Calculated properties

Formula  System  Functional  Remark  Result
a 6-atom Mg cluster on monolayer h-BN  unreacted with the surface  HSE06+D3(BJ)//r²SCAN+rVV10  the same calculation in r2SCAN+rVV10 missed its lab check; a larger cell may hold a lower, longer shape  ΔE(upright or heaped − flat-lying) -0.26 eV
amorphous form of Ga2O3  Ga atom (bonded to 4 O at 1.82 to 1.90 Å) (the higher in coupling of 2 such), defect-free, quenched sample 8  LAK on r²SCAN geometries  such values missed their lab check; a learned potential made the glass  ⁷¹Ga quadrupolar coupling constant C_Q 18.8 MHz
reaction Hf(N(CH3)2)3(NH3)* → Hf(N(CH3)2)2(NH3)* + N(CH3)2* on Hf/N-terminated HfN(100)  -  r²SCAN+rVV10//rev-vdW-DF2  the same calculation in rev-vdW-DF2 missed its lab check  activation energy from the adsorbed reactant 0.54 eV
aqueous-phase Al–N bond scission by HF + H3O⁺ in the AlN model cluster AlF2(H2O)-NHAl(OH)2(H2O)  3 further explicit waters, etchant at 1 mol/L, its parts already together, a path on which the metal first binds the new group  LC-ωPBE-D3(BJ)/SMD//B3LYP-D4  this method missed its lab check; includes the metal's uptake of water; the metal may hold too few waters; forms with a further bridge, which can be much lower, were left out  Gibbs energy change ΔG for forming the prereaction complex from the separated reactants at 25 °C -55.6 kJ/mol; ΔG at 25 °C from the separated reactants to the first transition state (Al–F bond formation with hydrogen transfer) -44.7 kJ/mol; G(intermediate) − G(separated reactants) at 25 °C (bond intact, new non-aqua ligand on the metal) -74.1 kJ/mol; relative free energy of TS2 at 25 °C (Al-N cleavage, separated reactants taken as zero) -20.2 kJ/mol; relative free energy of the product complex (PC) at 25 °C, with the sum of the isolated reactants set to zero -129.5 kJ/mol
gas-phase protonolysis TS for BCl2CH3 + HCl → BCl3 + CH4  singlet path  ωB97X-D3(BJ)  -  absolute frequency of the imaginary mode 1092 1/cm; B···H separation in the additional bonding contact between the reactants 1.46 Å; Mayer bond index of the additional B–H bond joining the two reactants 0.19; Hirshfeld group charge Q of the atoms originating from the first reactant -0.04 e
SiCl4* → SiCl3* + Cl* over Si-terminated tetragonal MoSi2(112) in the presence of 8.1 CO per nm²  1.24 nm² cell  rev-vdW-DF2  this method missed its lab check on clean surfaces' barriers; the layer has a lower arrangement that the search missed; the surface itself rearranges; counts from the reactant's rearranged layer; the top may be too high, as its layer is in a higher form than the reactant's; may include a further rebuilding of the surface  E_TS − E(gas-phase reactant) 0.60 eV; ΔE_TS relative to the clean surface (gas-phase reference for both) 0.19 eV
dimerized Si(100) (2×1) with a single F chemisorbed on every dimer atom  one impact of a neutral 25 eV Xe atom, incident along the normal, aimed at a point 0.1 Å from the highest Si atom, on a line that passes 0.59 Å from F 1.5 Å above the top and 0.10 Å from Si at the top, slab at 0 K, depths below the host's highest atom, negative above it  r²SCAN molecular dynamics  one trajectory, not a mean  projectile's kinetic energy 60.7 fs into the simulation 12.06 eV; projectile's kinetic energy 76.7 fs into the simulation 8.87 eV; projectile's kinetic energy 131.9 fs into the simulation 1.30 eV; projectile's kinetic energy 257.3 fs into the simulation 0.18 eV; projectile's kinetic energy 374.3 fs into the simulation 2.38 eV; projectile's kinetic energy 440.3 fs into the simulation 2.47 eV
hexagonal GaN  interstitial F atom adjacent to a substitutional Mg impurity at the Ga site, charge 0, atom: F with 1 N at 1.51 Å and 1 Mg at 1.86 Å, part of the defect  r2SCAN meta-GGA  -  net Bader charge on F in the ground state -0.54 e